Calculated properties

Calculations on IrF<sub>4</sub>(ads) on IrAl(110) with Al/Ir termination with detailed balance with unit sticking on r²SCAN+rVV10//rev-vdW-DF2 (remark: the same calculation in rev-vdW-DF2 missed its lab check on binding energies) yield a log10 of the rate constant for desorption in s⁻¹ at 200 °C of -35.4, a log10 of the rate constant for desorption in s⁻¹ at 300 °C of -26.1 and a log10 of the rate constant for desorption in s⁻¹ at 400 °C of -19.6. With ωB97M-V//ωB97X-D3(BJ), we obtain for the gas-phase ion-pair formation e⁻ + Ir(EtCp)(cod) → Ir(EtCp)⁻ + cod⁺ + e⁻ (cod: 1,5-cyclooctadiene) (remark: not checked against measurements) a thermodynamic threshold energy at 0 K of 12.67 eV. With PBEsol, we obtain for H<sub>i</sub> diffusion in corundum (Al<sub>2</sub>O<sub>3</sub>) (path: the lowest for long-range travel, charge -1) (remark: not checked against measurements) an activation energy for migration of 1.36 eV, a migration volume ΔV<sub>m</sub> = ∂E<sub>m</sub>/∂P of 2.4 Å³, a slope of migration energy vs. tensile biaxial strain in the (001) plane of 10 meV/%, a lowest (signed) strain coefficient of the migration energy among orientations, under uniaxial tension along [100] of -101 meV/% and a highest change in migration barrier per unit tensile strain over all orientations, uniaxial stress along [100] of 56 meV/%. Calculations on the Ni monomer on monolayer MoS<sub>2</sub> (unreacted with the surface) with HSE06+D3(BJ)//r²SCAN+rVV10 (remark: the same calculation in r2SCAN+rVV10 missed its lab check; the program warned about an electronic state) yield an adatom adsorption energy vs. free atom, sign chosen so that positive means bound of 2.42 eV. With r²SCAN-D4//ωB97X-D3(BJ), we obtain for the gas-phase dissociation Hthd → (CH3)3CCCHC(O)C(CH3)3 + OH (parent molecule: 2,2,6,6-tetramethyl-3,5-heptanedione (enol)) (remark: not checked against measurements) a bond dissociation energy at 0 K of 5.01 eV. With r²SCAN with spin–orbit coupling, we obtain for cubic AgCd (space group Pm-3m) (remark: not checked against measurements; the lattice has imaginary phonons at 295 K in one or more functionals) a combined area of the spin-up and spin-down Fermi surfaces of 33.6 Å⁻², a Fermi velocity averaged over the Fermi surface of 16.0 ×10⁵ m/s and an electronic density of states at the Fermi energy, N(E<sub>F</sub>) of 0.247 states/(eV atom). Calculations on monoclinic (P21/c) Hf0.5Zr0.5O2 with Sn on 6.25% of the cation sites (clamped to the polar phase's (001) plane at -2% biaxial strain, in its own lowest orientation, one quasi-random Hf15Zr15Sn2O64 cell) with r²SCAN+rVV10 yield a mass density of 8.178 g/cm^3 and an effective phonon frequency of the polar modes of 364 cm⁻¹. Calculations on the reaction [C5H5N]H* + HfCl4 → [C5H5N]HfCl3* + HCl at a full inhibitor layer of pyridine (bound by pyridine + H* → C5H6N*; 1.4 per nm²), less one molecule per cell, on amorphous TiO<sub>2</sub> with 4.1 OH per 100 Å² of surface (1.46 nm² cell) with r²SCAN+rVV10 (remark: one patch of a glass that a learned potential made) yield a H–Cl distance between the reacting atoms in the transition state of 1.36 angstrom, a Hf–N distance between the reacting atoms in the transition state of 2.56 angstrom, a N–H distance between the reacting atoms in the transition state of 1.65 angstrom and a Hf–Cl distance between the reacting atoms in the transition state of 2.80 angstrom. Calculations on gaseous Mo(OMe) (name: methoxomolybdenum) with CCSD(T)//ωB97X-D3(BJ) (remark: not checked against measurements) yield an IE_v of 7.38 eV, an adiabatic IP of 7.10 eV, an EA_vert of 0.74 eV, an EA_adiab of 0.80 eV and a VDE (anion) of 0.81 eV. Calculations on a random distribution of P on the Si sublattice of orthorhombic Si<sub>2</sub>Ti (space group Fddd) (6.2 per 100 lattice sites, or 9% of the Si sites) with PBEsol yield a typical P–P NN distance of 3.19 angstrom, a typical interatomic distance from phosphorus to the closest titanium atom of 2.48 angstrom, a typical interatomic distance from phosphorus to the closest silicon atom of 2.50 angstrom, a typical Ti–Ti NN distance of 3.12 angstrom, a typical interatomic distance from titanium to the closest silicon atom of 2.53 angstrom and a typical Si–Si NN distance of 2.50 angstrom. Calculations on the reaction Ru(PF3)* → Ru* + PF3* on Ru(0001) precovered with 9.8 O per nm² (1.02 nm² cell) with harmonic transition-state theory on optB88-vdW//rev-vdW-DF2 (remark: the same calculation in rev-vdW-DF2 missed its lab check on clean surfaces' barriers; the layer rearranges into a higher form than its reference, and a lower one may exist; the barrier may be too high, as the path starts above the reactants' lowest state; the saddle has no imaginary mode on a rigid slab) yield a log10 k<sub>b</sub> (s⁻¹ per site, unit coverages) at 300 °C of 2.9. With RPBE//rev-vdW-DF2, we obtain for the bond-breaking step that turns adsorbed CH<sub>3</sub>OH into adsorbed CH<sub>2</sub>OH plus hydrogen adatom on Al/Rh-terminated RhAl(110) (remark: not checked against measurements) a ΔE<sub>r</sub> (each adsorbed species calculated separately) of 0.26 eV. Calculations on (Al, Ta)-codoped t-ZrO<sub>2</sub> (P42/nmc) with dopants on 6.25% and 6.25% of cation sites, respectively (clamped to the polar phase's (001) plane at +2% biaxial strain, in its own lowest orientation, one quasi-random Zr28Al2Ta2O64 cell) with r²SCAN+rVV10 (remark: not checked against measurements; the tetragonal cell is distorted, and is tetragonal only on average) yield a mean electronic dielectric constant of 4.89. With LAK ΔSCF on r²SCAN geometries, we obtain for a Ga atom (with a share of the trapped electrons; neighbours O at 1.93, 1.99, 2.01 and 2.08 Å; nearest metal Zn at 2.39 Å; 2.26 Å from the defect) at an O vacancy holding one H (charge -1; as H on metal; the missing O was bonded to 1 Ga and 3 Zn; nearest metals Zn at 1.4 Å, Zn at 1.9 Å, Zn at 2.0 Å, Ga at 2.3 Å and Zn at 3.3 Å) in amorphous Ga-Zn oxide (Ga:Zn = 1:5) (remark: not checked against measurements; a learned potential made the glass; it may ionize in a larger cell; metals trap two of the electrons, and in HSE06 such forms are almost never as stable as charge +1; without the cell's charged background, about 0.2 eV higher per unit of positive charge) a Ga 2p BE shift vs. mean Ga BE of the defect-free film of -0.84 eV. With r²SCAN+rVV10, we obtain for lanthanum-doped wurtzite Al<sub>0.75</sub>Sc<sub>0.25</sub>N (16.7% of cation sites) ((0001) film at +1% biaxial strain, one quasi-random Al28Sc12La8N48 cell) (remark: this method missed its lab check) an ε<sub>∞</sub> perpendicular to c of 5.69 and an ε<sub>∞</sub> parallel to c of 5.80. With scalar-relativistic r²SCAN, we obtain for an isolated pair of neutral O and Tc atoms (lowest electronic state found, spin-unrestricted) a total spin squared ⟨S²⟩ at an interatomic distance of 0.15 Å of 3.75, a total spin squared ⟨S²⟩ at an interatomic distance of 0.2 Å of 0.75, a total spin squared ⟨S²⟩ at an interatomic distance of 0.25 Å of 0.75, a total spin squared ⟨S²⟩ at an interatomic distance of 0.3 Å of 0.75, a total spin squared ⟨S²⟩ at an interatomic distance of 0.35 Å of 0.75 and a total spin squared ⟨S²⟩ at an interatomic distance of 0.4 Å of 0.75.